Simulation summary

Formula; System; Theory; Remark; C_Q(¹⁷O) [MHz]
amorphous InGaZnO4 generated with a cooling rate of 270 K/ps; "O atom (bonded to 1 In and 2 Ga; 3.95 Å from the defect) at an O vacancy (charge 0; the missing O was bonded to 1 In and 2 Zn; nearest metals Zn at 1.7 Å, Zn at 1.7 Å, In at 2.5 Å, Ga at 3.6 Å and Zn at 3.6 Å)"; HSE06 on r2SCAN geometries; "such values missed their lab check; a learned potential made the glass"; 3.93